DFT results

reactant complex of the gas-phase ligand exchange NiCp2 + AlH3 → NiHCp + AlH2Cp, total spin 1
functional: ωB97X-D3(BJ)
r(Al–C) for the bond made in the reaction: 2.80 Å
MBO(Al–C) for the bond formed during the reaction: 0.21

the gas-phase dissociative electron attachment e⁻ + Ru(OAc) → Ru + OAc⁻
functional: CCSD(T)//ωB97X-D3(BJ)
remark: not checked against measurements; an atom's spin-orbit lowering may be too small
0 K thermochemical threshold energy: 0.44 eV

amorphous SiO₂ with 4.1 OH/nm², reaction O-H* + SiMe2Cl2 → O-SiMe2Cl* + HCl (SiMe2Cl2 = dichlorodimethylsilane), slab cell with a surface area of 1.45 nm²
functional: ωB97M-V//r²SCAN+rVV10 with a CCSD(T) cluster correction
remark: r2SCAN+rVV10 missed its lab check on barriers; one patch of a glass that a learned potential made; the reference surface relaxed to a lower form; the slab has a lower form
ΔE‡ relative to the separated reactants: 0.30 eV

hydroxylated hexagonal La2O3(0001), with 10.0 OH per nm², Zr atom (in C9H17N2Zr; bonded to 2 N and 5 C, and to 2 O of the surface) of the adsorbed product of the step O-H* + ZrCp(NMe2)3 → O-Zr(C5H5)(NMe2)2* + HNMe2, coverage 0.83 per nm²
functional: r²SCAN ΔSCF on r²SCAN+rVV10 geometries
remark: not checked against measurements; one of several forms of this termination; the surface is metastable, as it has a lower form; the product may have lower forms; a little less sure, as it converged slowly; less sure for a transition metal in a compound
core-level Zr 3d5/2 binding-energy shift (relative to Zr bonded to 3 N and 5 C in gaseous ZrCp(NMe2)3): -0.97 eV
final-state (screening) part of the Zr 3d5/2 shift (relative to Zr bonded to 3 N and 5 C in gaseous ZrCp(NMe2)3): -0.73 eV

entrance-channel complex of the gas-phase RhCl₃ + HCOOH → Rh(HCOO)Cl₂ + HCl protolysis, calculated as a singlet
functional: ωB97X-D3(BJ)
total Hirshfeld charge of the reactant 1 fragment: -0.13 e

clean W(110), tetrakis(dimethylamido)hafnium adsorbed on a full inhibitor layer of hexafluoroacetylacetone (enol) (bound by Hhfac → C5HO2F6* + ½ H2; 2.0 per nm²), less one molecule per cell,, slab cell with a surface area of 1.48 nm²
functional: transition-state theory on rev-vdW-DF2//r²SCAN+rVV10
remark: not checked against measurements; with estimated vibrations
Arrhenius activation energy for molecular desorption (250 °C): 1.25 eV
lg(k_des/s⁻¹), molecular desorption, T = 150 °C: 8.8
lg(k_des/s⁻¹), molecular desorption, T = 250 °C: 11.6

amorphous Si₃N₄ with 4.3×10¹⁴ cm⁻² NH₂ and 4.3×10¹⁴ cm⁻² NH, reaction N-H* + Ru(EtCp)2 → N-Ru(EtCp)* + EtCpH (Ru(EtCp)2 = bis(ethylcyclopentadienyl)ruthenium) at a full inhibitor layer of benzotriazole (bound by benzotriazole + NH2* → C6H4N3* + NH3; 3.4 per nm²), less one molecule per cell,, A = 1.16 nm², P = 10 Pa
functional: transition-state theory on rev-vdW-DF2//r²SCAN+rVV10
remark: not checked against measurements; its edge-sharing tetrahedra may be unusually reactive; one patch of a glass that a learned potential made; the slab has a lower form; with estimated vibrations
lg(r_net / s⁻¹) per site, competing pathways excluded, T = 150 °C: -24.6
lg(r_net / s⁻¹) per site, competing pathways excluded, T = 250 °C: -20.2
lg(r_net / s⁻¹) per site, competing pathways excluded, T = 350 °C: -17.1

an intermediate of the gas-phase ligand exchange InF3 + BH3 → InHF2 + BH2F, singlet, with both the old and the new bonds
functional: PW6B95-D3(BJ)//ωB97X-D3(BJ)
remark: not checked against measurements
relative enthalpy ΔH at 298 K (isolated reactants taken as zero): -131.3 kJ mol⁻¹

amorphous TiO₂ with 4.1 OH/nm², reaction MoCl5 → MoCl4* + Cl* at a full inhibitor layer of acetic acid (bound by AcOH + OH* → C2H3O2* + H2O; 4.1 per nm²), less one molecule per cell,, slab cell with a surface area of 1.46 nm²
functional: rev-vdW-DF2//r²SCAN+rVV10
remark: not checked against measurements; one patch of a glass that a learned potential made
ΔE‡ relative to the separated reactants: -0.30 eV
activation energy from the adsorbed state: 0.73 eV
change in transition-state energy on inhibition, inhibited minus uninhibited, most favourable site on each surface: 0.80 eV
reaction energy from the separated reactants to the adsorbed products: -0.61 eV

an isolated pair of neutral Ti and Tl atoms, lowest electronic state found, head-on collision, by centre-of-mass energy
functional: scalar-relativistic LDA
remark: not checked against measurements
distance of closest approach r_0 at E = 300 eV: 0.882 Å
distance of closest approach r_0 at E = 1000 eV: 0.647 Å
distance of closest approach r_0 at E = 3000 eV: 0.461 Å

gas-phase reaction [Zn(NHtBu)2]2 → 2 Zn(NHtBu)2
functional: a collision-limit estimate on r²SCAN-D4//PBE0-D3(BJ)
remark: not checked against measurements
upper limit of log10 k∞ (k∞ in s⁻¹) at 200 °C: 4.3
upper limit of log10 k∞ (k∞ in s⁻¹) at 300 °C: 7.3
upper limit of log10 k∞ (k∞ in s⁻¹) at 400 °C: 9.4

gas-phase reaction SiBr2(CH3)2 → SiBr(CH2)(CH3) + HBr
functional: PBE0-D3(BJ)
remark: not checked against measurements
molar reaction enthalpy at 298 K: 329.2 kJ mol⁻¹
entropy of reaction at 298 K and 1 bar: 154 J/(mol K)

one Ag atom in Ru(0001) (substitutional site, top surface layer)
functional: rev-vdW-DF2
remark: this method missed its lab check on pure metals
substitutional energy of Ag at the Ru site (μ_Ag and μ_Ru from the pure solids): 0.12 eV
energy of segregation from the corresponding site 4.2 Å deep to this site (negative if favorable): -1.56 eV

gas-phase reaction AsCl2(NCO) → AsCl2 + NCO
functional: ωB97M-V//PBE0-D3(BJ)
remark: not checked against measurements
bond dissociation enthalpy at 298 K: 311.5 kJ mol⁻¹
reaction Gibbs energy, Δ_rG, at T = 298 K and p = 1 bar: 264 kJ mol⁻¹
reaction Gibbs energy, Δ_rG, at T = 500 K and p = 1 bar: 230 kJ mol⁻¹
reaction Gibbs energy, Δ_rG, at T = 700 K and p = 1 bar: 196 kJ mol⁻¹

CaAl₄ (I4/mmm), chlorine interstitial defect (Clᵢ)
functional: DFT-r2SCAN
remark: a host atom left its site as it relaxed; may depend on the cell's size
Ω_rel (supercell size: 180 sites): 29.8 Å³
shortest defect–Al distance: 2.29 Å

c-indium oxide, cobalt dopant on an indium site (Co_In), charge +1, spin 1/2, on the In site with 6 O at a mean 2.18 Å, about S6 symmetry, nucleus: Co with 6 O at 1.94 Å, part of the defect and with the most spin
functional: DD-PBE0 on HSE06 geometries
remark: transition-metal guests' couplings missed their lab check; the orbital term is left out, and may be large
A_iso(⁵⁹Co): -88.1 MHz
axial part (A_∥ − A_iso)/2 of the ⁵⁹Co hyperfine coupling: 127 MHz

SiHI₃ on the Si-terminated (110) surface of Mo₃Si
functional: RPBE//rev-vdW-DF2
remark: the same calculation in rev-vdW-DF2 missed its lab check
ΔE_ads (negative for stable adsorption): -0.71 eV
E_form (ref. HI(g), SiH₄(g), H₂(g)): -2.52 eV

stack of two α-In₂Se₃-type In₂S₃ quintuple layers in the AcBbA BcCaB configuration with their tetrahedrally coordinated sides toward the van der Waals gap, stacking order: bottom → top, anions: uppercase, doping: symmetric dual gate, carrier temperature: 300 K, geometry: fixed
functional: rev-vdW-DF2
remark: not checked against measurements
fraction of the 2DHG in layer 1 from the bottom at sheet density p_s = 3×10¹³ cm⁻²: 0.51
fraction of the 2DHG in layer 2 from the bottom at sheet density p_s = 3×10¹³ cm⁻²: 0.49
fraction of the 2DHG in layer 1 from the bottom at sheet density p_s = 1×10¹³ cm⁻²: 0.52
fraction of the 2DHG in layer 2 from the bottom at sheet density p_s = 1×10¹³ cm⁻²: 0.48
fraction of the 2DHG in layer 1 from the bottom at sheet density p_s = 0.3×10¹³ cm⁻²: 0.55
fraction of the 2DHG in layer 2 from the bottom at sheet density p_s = 0.3×10¹³ cm⁻²: 0.45

gas-phase reaction Mn(MeCp)(CO)3 + H2O → Mn(OH)(CO)3 + MeCpH
functional: transition-state theory on CCSD(T)//PBE0-D3(BJ)
remark: not checked against measurements; the saddle lies below the separated products; a large T1 diagnostic; the barrier from the reactants' complex may be much higher
log10 of the reaction frequency per molecule (s⁻¹) in 100 Pa of co-reactant at 200 °C: -21.4
log10 of the reaction frequency per molecule (s⁻¹) in 100 Pa of co-reactant at 300 °C: -17.2
log10 of the reaction frequency per molecule (s⁻¹) in 100 Pa of co-reactant at 400 °C: -14.2

OH/H-terminated Si(100)-(2×1) (one of each per dimer, all OH on the same side of the dimer row), surface Si atom (bonded to O and 2 Si, and to F of the adsorbate; 1.5 Å below the adsorbate-free surface's top heavy atom) beside reacted F2 (split into 2 × F (on Si)), coverage = 0.85/nm2
functional: HSE06 ΔSCF on r²SCAN+rVV10 geometries
remark: other products may be lower
Si 2p3/2 XPS binding energy referred to the vacuum level of the surface before adsorption and calibrated to a single measured peak: 105.63 eV
Si 2p3/2 chemical shift referenced to the substrate's own Si 2p3/2 line: 1.95 eV

gaseous BCl3, name: boron trichloride
functional: PBE0-D3(BJ)//ωB97X-D3(BJ)
vertical ionisation energy (VIE): 11.30 eV
AIE: 11.23 eV

formation of the AlH⁺/I⁻ ion pair in electron collisions with free AlHI molecules
functional: r²SCAN-D4//ωB97X-D3(BJ)
remark: not checked against measurements
0 K thermochemical threshold energy: 7.56 eV

aqueous conversion of [Cu(HO2)2(H2O)3] (square pyramidal, doublet, ligand bound by 2 O, protonated at O ×2) to [Cu(HO2)2(H2O)2] (square planar, doublet, ligand bound by 2 O, protonated at O ×2), balanced by liquid water; ligand, in any protonation state: peroxide
functional: LC-ωPBE-D3(BJ)/SMD//B3LYP-D4 with no outer waters
remark: not checked against measurements
ΔG⦵ at 25 °C: -4.0 kJ mol⁻¹

gaseous N,N'-dimethylacetamidine (HMe-amd), C atom (bonded to 3 H and N; the higher in binding energy of 2 such), isolated molecule
functional: r²SCAN+rVV10
bond length d(C-H): 1.09 Å
bond length d(C-N): 1.45 Å

amorphous InGaZnO_x (In/Ga/Zn molar ratio 5/1/6), O atom (neighbours Ga at 1.88 Å (which has 5 O), Zn at 2.00 Å (4 O), In at 2.12 Å (6 O); 2.57 Å from the defect) at an O vacancy holding two H (charge +1; as two H on metals; the missing O was bonded to 4 Zn; nearest metals Zn at 1.8 Å, Zn at 1.9 Å, Zn at 1.9 Å, Zn at 2.1 Å and Ga at 3.5 Å)
functional: LAK on r²SCAN geometries
remark: a learned potential made the glass; the structure isn't a minimum in HSE06; this form is never the stable one in HSE06
s-channel spin population in the atom's projector augmented-wave sphere: 0.002 electrons
spin-up minus spin-down p occupancy of the atom's PAW sphere: 0.062 electrons

hydroxylated α-Al₂O₃(0001) slab with 15.3 bridging OH per nm² of surface, ordered monolayer of the aminosilane C10H17NSi (O-H* + R-SiMe2(NMe2) → O-SiMe2R* + HNMe2, R = phenyl), packing density 3.41 molecules/nm², 2 per supercell
functional: r²SCAN+rVV10 on rev-vdW-DF2 geometries
remark: this kind of calculation missed its lab check; such changes were mostly too negative; includes a rearrangement of the surface
coating-induced vacuum level shift without band bending: 1.11 eV

InGaZnO4 (P2/m), Li on Zn's site next to a vacancy of In, with its cations ordered, on the In site with 6 O neighbours at a mean 2.19 Å, net spin 1 μB at charge -1 and 2 μB at charge -2, in a metastable form at charge -1
functional: HISS
remark: may be a broken-symmetry spin state; one charge is never the lowest (negative U)
configuration coordinate displacement ΔQ for the -1/-2 transition: 3.37 amu^½ Å
maximum atomic displacement between charge states -1 and -2: 0.20 Å

the aqueous cleavage of the Si-N bond of Si(OH)3-N(SiH3)2 (a cluster model of silicon nitride) by HF with acetic acid, 3 further explicit waters, etchant at 1 mol/L, its parts already together, associative path
functional: LC-ωPBE-D3(BJ)/SMD//B3LYP-D4
remark: this method missed its lab check; ωB97M-V's Si-N barriers are far below those from measured etch rates
activation free energy at 25 °C (largest rise from the reactants or any earlier minimum): 65.3 kJ mol⁻¹
log10 of the per-bond transition state theory rate in s⁻¹ at 25 °C with 1 M preformed etchant complex: 1.4

reaction cyclo[CH(SiH)CHCHCHCH]* → (Cp)* + SiH* on Ni/Si-terminated NiSi(010) (axes b < a < c)
functional: harmonic transition-state theory on r²SCAN+rVV10//rev-vdW-DF2
remark: the same calculation in rev-vdW-DF2 missed its lab check on barriers
log10 of the forward rate constant in s⁻¹ at 200 °C: 5.4
log10 of the forward rate constant in s⁻¹ at 300 °C: 6.9
log10 of the forward rate constant in s⁻¹ at 400 °C: 7.9
base-10 logarithm of the per-site reverse rate constant in s⁻¹ at 300 °C and unit coverages: 4.4

scandium trialuminide (Pm-3m), indium dopant on an aluminum site (In_Al), Δμ_i ≤ 0 and vacancy E_f ≥ 0 as the only bounds on the rich limits, no limits from other compounds
functional: PBEsol on r²SCAN geometries
remark: not checked against measurements
dissolution energy of In from bulk In (Al-rich): 0.39 eV
dissolution energy of In from bulk In (Sc-rich): -0.25 eV

AlCl₃ on Co(0001)-(1×1)-H with H in fcc hollow sites, non-dissociative adsorption, θ = 1.19 nm⁻²
functional: r²SCAN+rVV10
length of the shortest adsorbate-to-surface Al-H bond: 1.94 Å
maximum change in Al–Cl bond length upon adsorption: 0.038 Å

freestanding HfO₂ membrane with (112) faces and 8 cation layers, derived from the tetragonal P42/nmc polymorph, Miller indices referred to a 3.6 × 3.6 × 5.2 Å cell, 4 H₂O adsorbed per 36 Å² surface cell on each side
functional: PBEsol on r²SCAN+rVV10 geometries
remark: not checked against measurements; it may have no barrier to the lower form; only metastable
energy with respect to the bulk monoclinic (P21/c) phase and isolated H₂O at 0 K: -50.7 meV per cation